Computed values

At the RPBE on r2SCAN geometries level, Ag on Ti's site in TiC in Fm-3m (rich limits set by the pure elements or spontaneous vacancies, ignoring other compounds) (remark: not checked against measurements) shows a solution energy (Ti-rich, Ag from bulk Ag) of 6.10 eV and a solution energy (C-rich, Ag from bulk Ag) of 5.60 eV.
According to rev-vdW-DF2 on r2SCAN+rVV10 geometries, one Kr atom in Si42C10O64 model of amorphous silicon oxycarbide containing 9 at.% carbon and no hydrogen (at one cell's lowest site, centred 3.46 Å from the nearest atom of the undisturbed glass, closest contacts Kr to O 3.47 Å and Kr to O 3.49 Å) (remark: not checked against measurements; the glass is a bond-switching model) has a solution energy (from the free gas, negative if bound) of -0.34 eV.
According to optB86b-vdW on r2SCAN geometries, interstitial Li in WN in Pm-3m (remark: not checked against measurements) has a solution energy (against bulk Li) of -1.87 eV.
At the PBEsol on r2SCAN geometries level, substitutional sodium on the tantalum site (Na_Ta) in hexagonal TaSi2 in P6222, #180 (rich limits from the elemental reference phases or the onset of spontaneous vacancy formation, neglecting secondary compound phases) (remark: not checked against measurements) shows a solution energy (Ta-rich, Na from bulk Na) of 3.84 eV and a solution energy (Si-rich, Na from bulk Na) of 2.10 eV.